rhombohedral Pt$_{3}$GaB (space group R32) was studied in r2SCAN, where its B 2p electron count per atom (filled states) equals 2.4 and its DOS-weighted average of E − E$_{F}$ over occupied B 2p states equals -5.63 eV.

orthorhombic ZrIrAl (space group Amm2) was studied in r2SCAN, where its Zr 4d electron count per atom (filled states) equals 3.0, its DOS-weighted average of E − E$_{F}$ over occupied Zr 4d states equals -2.27 eV, its Ir 5d electron count per atom (filled states) equals 8.0, its DOS-weighted average of E − E$_{F}$ over occupied Ir 5d states equals -3.25 eV, its Al 3p electron count per atom (filled states) equals 2.4 and its DOS-weighted average of E − E$_{F}$ over occupied Al 3p states equals -3.49 eV.

hexagonal HfCo$_{3}$Si$_{2}$ (space group P6/mmm) was studied in r2SCAN, where its Hf 5d electron count per atom (filled states) equals 3.1, its DOS-weighted average of E − E$_{F}$ over occupied Hf 5d states equals -3.04 eV, its Co 3d electron count per atom (filled states) equals 8.0, its DOS-weighted average of E − E$_{F}$ over occupied Co 3d states equals -2.17 eV, its Si 3p electron count per atom (filled states) equals 3.0 and its DOS-weighted average of E − E$_{F}$ over occupied Si 3p states equals -4.73 eV.

Within r²SCAN+U, monoclinic Mn$_{13}$Al$_{4}$Sb$_{2}$Si$_{2}$O$_{28}$ (space group C2/m) is found to have a Mn 3d electron count per atom (filled states) of 5.2, a Mn 3d-band center vs. VBM (occupied states) of -2.62 eV, an Al 3p electron count per atom (filled states) of 0.7, an Al 3p-band center vs. VBM (occupied states) of -5.24 eV, a Sb 5s electron count per atom (filled states) of 0.7 and a Sb 5s-band center vs. VBM (occupied states) of -9.32 eV.